Simulation summary

With r2SCAN+rVV10, we obtain for Sn2ZrS4Te2 (P-3m1) (-0.75% uniaxial deformation along [11-20]) a DOS near EF (about ±0.2 eV) of 0.253 states/eV per atom, an E_strain of 0.308 meV atom⁻¹ and a longitudinal stress in uniaxial tension (+) or compression (−) of -0.516 GPa.
With MS-PBEl, we obtain for Sc5SeS4 (R-3m) a DOS near EF (about ±0.2 eV) of 0.562 states/eV per atom.
With AM05, we obtain for HfPd2NiGe2 (P-4m2) (constrained to the TiPd2NiGe2 lattice) a DOS near EF (about ±0.2 eV) of 0.649 states/eV per atom.
With PBEsol, we obtain for TiNbMo6 (P4/mmm) (strained +3% in shear between [110] and [001]) a DOS near EF (about ±0.2 eV) of 0.599 states/eV per atom, an E_strain of 3.389 meV atom⁻¹ and a shear stress component of 2.216 GPa.
Calculations on FeNi2Ag (P4/mmm) (constrained to the FePd2Ag lattice) with PBEsol yield a DOS near EF (about ±0.2 eV) of 0.935 states/eV per atom, a mean carrier speed at the Fermi energy of 3.177 10⁵ m/s, an electron spin polarization in an energy window around EF of -62.75 %, a maximum site-projected spin moment of 2.870 μ_B, a MCA energy (positive for easy-axis anisotropy) of -0.087 meV atom⁻¹ and a Ku of -0.964 MJ/m³.
With r²SCAN, we obtain for Ru2CoPtNi2 (P4mm) (constrained to the Fe2CoPtNi2 lattice) a DOS near EF (about ±0.2 eV) of 1.138 states/eV per atom, an electron spin polarization in an energy window around EF of -12.37 % and a maximum site-projected spin moment of 1.792 μ_B.
Calculations on HfRhCuZn (I-4m2) with OFR2 yield a DOS near EF (about ±0.2 eV) of 0.381 states/eV per atom and a mean carrier speed at the Fermi energy of 2.583 10⁵ m/s.
With LDA, we obtain for PuSe2 (P4/nmm) (ε_biax = +1.5% in the (001) plane) a DOS near EF (about ±0.2 eV) of 2.299 states/eV per atom, an electron spin polarization in an energy window around EF of 92.89 % and a maximum site-projected spin moment of 4.829 μ_B.
Calculations on Ti3FeTe6 (R-3) with PBEsol yield a DOS near EF (about ±0.2 eV) of 0.658 states/eV per atom.
With r2SCAN-L, we obtain for ZnSe (Fm-3m) a DOS near EF (about ±0.2 eV) of 0.308 states/eV per atom and a mean carrier speed at the Fermi energy of 4.250 10⁵ m/s.
Calculations on La3LuTe2SeS (Pm) with PBEsol yield a DOS near EF (about ±0.2 eV) of 0.405 states/eV per atom.
With r2SCAN+rVV10, we obtain for Ba2CoCuN (P4/mmm) a DOS near EF (about ±0.2 eV) of 0.443 states/eV per atom.
With SOGGA, we obtain for CaAg6Ge2 (P4/mmm) (ε_biax = -1% in the (001) plane) a DOS near EF (about ±0.2 eV) of 0.286 states/eV per atom, an E_strain of 1.149 meV atom⁻¹ and a direction-averaged in-plane stress σip (positive for tension) of -0.881 GPa.
Calculations on Y4AuZn (P4/mmm) with HSE06 yield a DOS near EF (about ±0.2 eV) of 0.737 states/eV per atom.
Calculations on MoPd3Si5 (P3m1) (constrained to the MoNi3Si5 lattice) with PBEsol yield a DOS near EF (about ±0.2 eV) of 0.416 states/eV per atom.
Calculations on PdAu2Zn5 (I4/mmm) (12 GPa) with OFR2 yield a DOS near EF (about ±0.2 eV) of 0.209 states/eV per atom.